Computed values

Crystal & Space group & System & Theory & Computed widest gap in the density of states around EF [eV] & Computed HOMO-LUMO energy gap ΔEHL [eV] & experiment \\
\hline
orthorhombic germanium dioxide (GeO2) & Ama2, #40 & bismuth incorporated on the germanium sublattice, 1/12 substitution & LDA & 2.467 & 0.379 & undoped GeO2 (rutile, P42/mnm): optical gap 5.35 eV (direct-allowed transition) \\